## ordered W0.6Mo0.4 (C2/m), -2% biaxial strain in the (010) plane
PET-OMAD-S (machine-learned potential) results
E_strained − E_unstrained: 17.38 meV atom⁻¹
half-trace of the in-plane stress tensor (compression negative): -9.347 GPa